Simulation summary

r2SCAN gives orthorhombic Zn<sub>4</sub>BeSeTe<sub>4</sub> (Imm2, No. 44) (biaxially strained by +1.5% in the (001) plane) an a of 4.254 Å, a unit-cell parameter b of 21.41 Å, a c-axis length of 5.811 Å, a density ρ of 5.396 g/cm^3, a mean distance to the closest neighbouring atom of 2.522 Å and a shortest Te nearest-neighbour distance of 2.458 Å. optPBE-vdW gives AlVGe (P4/nmm) a mean density of states in a window of roughly ±0.2 eV centred on E<sub>F</sub> of 0.721 states/eV per atom. BLYP predicts that trigonal In<sub>3</sub>Pd<sub>2</sub> (P-3m1, No. 164) (uniaxial strain ε = +2.4% along [0001]) (remark: doubtful) has a total energy per atom referenced to zero strain of 2.715 meV per atom. HISS gives hexagonal RhPt (P-6m2, No. 187) an average volume per atom of 14 A^3/atom. r2SCAN gives rhombohedral Ra<sub>4</sub>SbP<sub>3</sub>H<sub>4</sub> (R3m, No. 160) (remark: without LO-TO splitting) a highest optical phonon frequency at Γ of 2214 cm^-1. AM05 gives orthorhombic CrTi<sub>2</sub> (Cmcm, No. 63) (at 8 GPa) an average volume per atom of 14 A^3/atom. HSE12 gives tetragonal GaCu<sub>2</sub>Sc (P4/mmm, No. 123) a calculated bandgap of 0.0 eV. HSE06 gives orthorhombic TiSi<sub>3</sub>C<sub>4</sub> (Amm2, No. 38) (uniaxial strain ε = +0.75% along [010]) a calculated bandgap of 2.4 eV. PET-OMAD-S (machine-learned potential) gives monoclinic Ba<sub>2</sub>SrBr<sub>5</sub>Cl (Cm, No. 8) a G<sub>Hill</sub> of 9.17 GPa, an aggregate Young's modulus Y (VRH) of 24.86 GPa, a Poisson's ratio from the Hill-averaged bulk and shear moduli of 0.356, a polycrystalline longitudinal sound velocity of 3.103 km/s, a transverse elastic wave velocity in the polycrystal of 1.467 km/s and a Θ<sub>D</sub> (elastic) of 150.9 K. B3LYP gives Ta4Rh4Ga2BiSb (I-4) (remark: without LO-TO splitting) a highest optical phonon frequency at Γ of 231 cm^-1. PET-MAD-S 1.6 (machine-learned potential) gives Ti4InMgC2 (P-6m2) an incompressibility of 109 GPa. PBEsol predicts that tetragonal IrScLa (P4/nmm, No. 129) has a mean density of states in a window of roughly ±0.2 eV centred on E<sub>F</sub> of 1.139 states/eV per atom, a stiffness matrix element C11 of 109.3 GPa, a stiffness matrix element C12 of 71.83 GPa, a stiffness matrix element C13 of 79.11 GPa, a stiffness matrix element C33 of 135.0 GPa and a stiffness matrix element C44 of -6.26 GPa. HSE06 gives trigonal Ca<sub>2</sub>MgF<sub>6</sub> (P-31m, No. 162) a calculated minimum vertical band gap of 9.049 eV. LDA gives CdO (P63/mmc) a mean density of states in a window of roughly ±0.2 eV centred on E<sub>F</sub> of 0.142 states/eV per atom and a ΔE relative to the B1 phase of 46.69 meV per atom. mBEEF gives ScGaAl2N4 (Pm) a hole effective mass (harmonic mean over directions) of 2.705 m_0. CAM-B3LYP gives triclinic Ga<sub>4</sub>Pb<sub>3</sub>CaO<sub>10</sub> (P1, No. 1) a calculated minimum vertical band gap of 5.498 eV. r2SCAN gives hexagonal PdPtLa<sub>2</sub>P<sub>2</sub> (P-6m2, No. 187) (+2% (0001) biaxial strain, out-of-plane dimension fixed) a mean distance to the closest neighbouring atom of 2.741 Å, a shortest Pt nearest-neighbour distance of 2.502 Å and a distance from platinum to the furthest atom in its first coordination sphere of 2.502 Å. PBEsol predicts that cubic AlMo<sub>2</sub>Ti (F-43m, No. 216) has an electrical resistivity at 300 K of 73 μΩ-cm. MACE-MPA-0 (machine-learned potential) gives tetragonal PbGeTe<sub>4</sub> (I422, No. 97) (+1% (001) biaxial strain, out-of-plane dimension fixed) a softest optical mode frequency at q = 0 (negative if unstable) of -102.3 cm^-1. LDA gives SrHN (I4mm) a formation energy of -0.9 eV/atom. r2SCAN-L predicts that orthorhombic VMg<sub>3</sub>O<sub>4</sub> (Cmmm, No. 65) (remark: not the ground state) has a calculated bandgap of 0.6 eV. WC predicts that monoclinic Cd<sub>2</sub>Pb<sub>2</sub>S<sub>3</sub>Te (Cm, No. 8) (remark: doubtful: the k-points may have missed a band edge, or a crossing of bands) has a calculated bandgap of 0.6 eV. PBEsol predicts that ScZrRu2 (Fm-3m) (remark: without LO-TO splitting) has a highest optical phonon frequency at Γ of 262 cm^-1. SevenNet-0 (machine-learned potential) predicts that tetragonal SnHg<sub>2</sub>SiSb<sub>4</sub> (I-4, No. 82) has a stiffness matrix element C44 of 9.65 GPa, a Poisson's ratio from the Hill-averaged bulk and shear moduli of 0.409, a polycrystalline longitudinal sound velocity of 2.797 km/s, a transverse elastic wave velocity in the polycrystal of 1.098 km/s and a Θ<sub>D</sub> (elastic) of 114.2 K. HSE06 predicts that tetragonal Ta<sub>2</sub>HfN (P4/nmm, No. 129) has an average volume per atom of 15 A^3/atom. PBEsol gives monoclinic Co<sub>3</sub>Fe<sub>2</sub>MnSi<sub>6</sub> (C2/m, No. 12) a formation energy of -0.6 eV/atom. PBEsol predicts that tetragonal AlScN<sub>2</sub> (P4/mmm, No. 123) (biaxially strained by +2.4% in the (001) plane) (remark: without LO-TO splitting) has a highest optical phonon frequency at Γ of 648 cm^-1. r2SCAN gives TiPtHg (P4/nmm) (on the lattice of TiPtAu) a softest optical mode frequency at q = 0 (negative if unstable) of 48.50 cm^-1. In experiments on ZnGeP2 (I-42d), the density is 4.17 g/cm³ (chalcopyrite) and a = 5.465, c = 10.771 Å (chalcopyrite, 298 K). PBEsol gives chalcopyrite ZnGeP2 (I-42d) a density ρ of 4.212 g/cm^3, a mean distance to the closest neighbouring atom of 2.336 Å, an a of 5.426 Å, a c-axis length of 10.71 Å and a mean bond length between the Ge site and its 4 nearest neighbours of 2.333 Å. PBEsol+DMFT predicts that CaZnVO4 (Imma) has a calculated bandgap of 0.5 eV. DD-r2SCANH gives monoclinic ZnMgCdSSe<sub>2</sub> (Cc, No. 9) (uniaxial strain ε = -0.75% along [010]) a calculated minimum vertical band gap of 3.311 eV. rMS-RPBEl predicts that PtAu2 (C2/m) has a mean density of states in a window of roughly ±0.2 eV centred on E<sub>F</sub> of 0.543 states/eV per atom.